Crystal  Space group  System  Method  Result
α-magnesium pyrovanadate  -  [010] axis strained uniaxially by -1%  r²SCAN+D3(BJ)-ATM  E_strain 0.524 meV/atom; axial stress under uniaxial loading (tensile positive) -1.437 GPa
GaAlIn₂Se₆  No. 160  +1.5% [112̄0] uniaxial strain, lateral dimensions fixed  PET-MAD-S 1.6+D3(BJ) (machine-learned potential)  E_strain 1.625 meV/atom; axial stress under uniaxial loading (tensile positive) 1.359 GPa
Ga₂Te₅ (digallium pentatelluride)  No. 36  +1.6% [100] uniaxial strain, lateral dimensions fixed  r²SCAN+D3(BJ)  E_strain 1.623 meV/atom; axial stress under uniaxial loading (tensile positive) 1.074 GPa
HfZr₃O₈  No. 25  sheared by +3% between the [100] and [010] axes  DFT (PBEsol)  E_strain 5.389 meV/atom; σ_shear 5.215 GPa
V₂LuLaO₈  No. 119  ε_biax = -2.4% in the (100) plane  r2SCAN meta-GGA  E_strain 18.16 meV/atom; ⟨σ∥⟩ (tension positive) -8.597 GPa
Ta₂VTiHfC₅  No. 6  ε_biax = +1.6% in the (001) plane  MACE-MPA-0 (machine-learned potential)  E_strain 9.871 meV/atom; ⟨σ∥⟩ (tension positive) 8.922 GPa
Hg₃S₂Se  No. 186  +3% (0001) biaxial strain, out-of-plane dimension fixed  HSE06 hybrid DFT  E_strain 18.57 meV/atom; ⟨σ∥⟩ (tension positive) 3.352 GPa
SnCaCl₄  No. 12  ε_biax = +2.4% in the (100) plane  r²SCAN+rVV10  E_strain 4.515 meV/atom; ⟨σ∥⟩ (tension positive) 1.129 GPa
AuCu  Pm-3m  -1.2% biaxial strain in the (001) plane  CHGNet 0.3.0 (machine-learned potential)  E_strain -0.087 meV/atom; ⟨σ∥⟩ (tension positive) 0.138 GPa
NiSrGe₂  No. 63  +2.4% (010) biaxial strain, out-of-plane dimension fixed  PET-OMat-S (machine-learned potential)  E_strain 10.57 meV/atom; ⟨σ∥⟩ (tension positive) 3.260 GPa
tetradymite (Bi₂Te₂S)  No. 166  sheared by +6.75% between the [11̄00] and [0001] axes  rev-vdW-DF2  E_strain 6.528 meV/atom; σ_shear 0.742 GPa
Ag₂GeSSe₂  No. 36  ε_biax = +1.2% in the (001) plane  PET-OMAD-S (machine-learned potential)  E_strain 1.794 meV/atom; ⟨σ∥⟩ (tension positive) 0.994 GPa
AgAlF₆  No. 148  [0001] axis strained uniaxially by -2%  r2SCAN meta-GGA  E_strain 1.217 meV/atom; axial stress under uniaxial loading (tensile positive) -1.338 GPa
post-perovskite MgGeO3  Cmcm  +1% biaxial strain in the (001) plane, other dimensions held  rigid-ion Morse (force field)  E_strain 2.713 meV/atom; ⟨σ∥⟩ (tension positive) 4.461 GPa
Si2CO6  C2  +1.5% biaxial strain in the (001) plane, other dimensions held  r²SCAN+D3(BJ)  E_strain 2.281 meV/atom; ⟨σ∥⟩ (tension positive) 2.992 GPa
CaBeO₂  No. 122  ε_biax = +0.5% in the (001) plane  PET-OMat-S (machine-learned potential)  E_strain 0.340 meV/atom; ⟨σ∥⟩ (tension positive) 1.145 GPa
MnMgSi  No. 129  [001] axis strained uniaxially by -1.2%  rVV10  E_strain 0.998 meV/atom; axial stress under uniaxial loading (tensile positive) -1.747 GPa
CoIr₉Ru₂  No. 123  ε_biax = -1.2% in the (001) plane  PET-OMat-S (machine-learned potential)  E_strain 7.343 meV/atom; ⟨σ∥⟩ (tension positive) -7.150 GPa
zinc aluminate spinel  No. 227  [110] axis strained uniaxially by -1%  rigid-ion Morse (force field)  E_strain 0.720 meV/atom; axial stress under uniaxial loading (tensile positive) -2.511 GPa
TiTa2Mo5  I4/mmm  +0.8% uniaxial strain along [110]  EAM (force field)  E_strain 0.837 meV/atom; axial stress under uniaxial loading (tensile positive) 2.065 GPa
TiMnCl₆  No. 148  sheared by +1.12% between the [112̄0] and [0001] axes  MACE-MPA-0 (machine-learned potential)  E_strain 0.175 meV/atom; σ_shear 0.208 GPa
Bi2GeO5  Cmc21  -3% biaxial strain in the (001) plane  DFT (PBEsol)  E_strain 16.48 meV/atom; ⟨σ∥⟩ (tension positive) -6.124 GPa
SbAlCl₆  No. 12  ε_biax = -0.5% in the (010) plane  r²SCAN+D3(BJ)  E_strain 0.169 meV/atom; ⟨σ∥⟩ (tension positive) -0.065 GPa
Mo₄SeTe₇  No. 156  ε_biax = -2.4% in the (0001) plane  r²SCAN+rVV10  E_strain 15.69 meV/atom; ⟨σ∥⟩ (tension positive) -4.217 GPa